Simulation summary

Ir2MnAl [P4/mmm] / r²SCAN / principal EFG component Vzz at the Ir site 3.05 ×10²¹ V/m² / ηQ(Ir) 0.04 / absolute value of eQV_zz/h at the iridium nucleus 60.1 MHz / frequency of the uppermost Ir NQR line 30.1 MHz
ZrAuSn2 [P4/mmm, no. 123] / r²SCAN / principal EFG component Vzz at the Au site 13.8 ×10²¹ V/m² / ηQ(Au) 0.00
Sc2PtAuGe2 [P3m1] / r²SCAN / principal EFG component Vzz at the Pt site 6.92 ×10²¹ V/m² / ηQ(Pt) 0.00 / principal EFG component Vzz at the Au site 9.17 ×10²¹ V/m² / ηQ(Au) 0.00 / absolute value of eQV_zz/h at the gold nucleus 121 MHz / frequency of the uppermost Au NQR line 60.7 MHz
CsIrPbH6 [P3m1, no. 156] / r²SCAN / principal EFG component Vzz at the Ir site -8.01 ×10²¹ V/m² / ηQ(Ir) 0.00
Ni2FePdO6 [R3] / r2SCAN+U / √⟨u²⟩ per Cartesian component for Ni at 298 K 0.061 Å / √⟨u²⟩ per Cartesian component for Fe at 298 K 0.067 Å / √⟨u²⟩ per Cartesian component for Pd at 298 K 0.054 Å / √⟨u²⟩ per Cartesian component for O at 298 K 0.072 Å
Ba8MgGa2 [Imm2, no. 44] / r²SCAN / principal EFG component Vzz at the Mg site -0.49 ×10²¹ V/m² / ηQ(Mg) 0.12 / absolute value of eQV_zz/h at the magnesium nucleus 2.35 MHz / frequency of the uppermost Mg NQR line 0.703 MHz / principal EFG component Vzz at the Ga site 2.97 ×10²¹ V/m² / ηQ(Ga) 0.65
ScTaO4 [Pnc2, no. 30], W dopant on a Ta site (W_Ta) / r2SCAN with HSE06 band edges (remark: further charges may be stable) / (+1/0) defect level above the top of the valence band 3.83 eV / (+1/0) defect level below the bottom of the conduction band 1.41 eV / (0/-1) defect level above the top of the valence band 4.51 eV / (0/-1) defect level below the bottom of the conduction band 0.73 eV / (-1/-2) defect level above the top of the valence band 4.81 eV / (-1/-2) defect level below the bottom of the conduction band 0.43 eV
Pd2Pt4Au [C2/m, no. 12], Mössbauer hyperfine parameters of 197Au / r²SCAN / quadrupole splitting ΔEQ of Au 0.18 mm/s / principal EFG component Vzz at the Au site 1.69 ×10²¹ V/m² / ηQ(Au) 0.01
Rb6CrF12 [P-1, no. 2] / r²SCAN / site-resolved magnetic moment (Cr) 1.60 μ_B
YPd3(110)/trigonal SiO2(01-11) / r2SCAN+rVV10 / interface dipole potential -1.12 eV
Na2LiIrO4 [P2/m, no. 10] / r²SCAN / ηQ(Li) 0.62 / principal EFG component Vzz at the Ir site -14.0 ×10²¹ V/m² / ηQ(Ir) 0.51
MnO(SeO4) [C2/c] / r2SCAN with spin–orbit coupling / magnetocrystalline anisotropy K 0.063 MJ/m³ / magnetocrystalline anisotropy energy 0.033 meV per magnetic atom
Sr8Rh3IrO16 [I-4, no. 82] / r²SCAN / modulus of the Ir atomic spin moment with SO coupling 0.42 μ_B
LaAuGa2 [Cmcm, no. 63] / r²SCAN / ηQ(La) 0.04 / principal EFG component Vzz at the Au site 1.74 ×10²¹ V/m² / ηQ(Au) 0.20
CoRh4Ga5 [P4/mmm, no. 123] / r2SCAN with spin–orbit coupling / magnetocrystalline anisotropy K 0.018 MJ/m³ / magnetocrystalline anisotropy energy 0.015 meV per magnetic atom
Ca5Ge2Sb [I4/mcm] / r²SCAN / atomic volume 28.1 Å^3/atom
ScRhSi2 [Pnma, no. 62], mobile holes (h⁺) / HSE06 with spin–orbit coupling / thermoelectric power at 300 K and a carrier density of 1e+18 cm⁻³ 2 μV/K / thermoelectric power at 300 K and a carrier density of 1e+19 cm⁻³ 1 μV/K / thermoelectric power at 300 K and a carrier density of 1e+20 cm⁻³ 1 μV/K
MgCo4Ga5 [P4/mmm, no. 123] / r2SCAN with spin–orbit coupling / magnetocrystalline anisotropy K -0.21 MJ/m³ / magnetocrystalline anisotropy energy -0.042 meV per magnetic atom
2D heterostructure HfSe3/PtSe2 / r2SCAN+rVV10 / interface dipole energy -0.13 eV
Mg8Pt4B [Fd-3m, no. 227] / r²SCAN / principal EFG component Vzz at the Pt site -14.8 ×10²¹ V/m² / ηQ(Pt) 0.00
Y2Te5 [Cmcm] / r2SCAN+rVV10 / T_lum (film thickness 10 nm) 58 %
Mn2Rh3Ir2 [C2/m, no. 12] / r²SCAN / absolute value of eQV_zz/h at the iridium nucleus 25.6 MHz / frequency of the uppermost Ir NQR line 13.3 MHz
zinc-blende AlAs [F-43m, no. 216], Al self-interstitial (Al_i) / HSE / (+3/+1) defect level above the top of the valence band 0.88 eV / (+3/+1) defect level below the bottom of the conduction band 1.22 eV
Sr2Ir2Cu [Immm, no. 71] / r²SCAN / absolute value of eQV_zz/h at the iridium nucleus 169 MHz / frequency of the uppermost Ir NQR line 85.3 MHz